Simulation summary

compound & functional & result \\
\hline
three-coordinated nitrogen in 6-nm-thick HfO$_2$ on top of 1.5-nm-thick SiO$_2$ & VASP (HSE06 single points, Freysoldt) & E$_B$ 0.000 eV; log10 threshold voltage drift (mV) 0.655; log₁₀ J$_G$ (A cm⁻²) -6.73; base-10 logarithm of the telegraph noise in µV 2.59 \\
N$_2$/NaF(001) & CCSD(T) embedded in MP2 and periodic PBE-D3 & E$_B$ 0.0801 eV \\
H2O on Na in LiCl(001) at −2% strain & VASP (PBE-D3) & E$_B$ 0.433 eV \\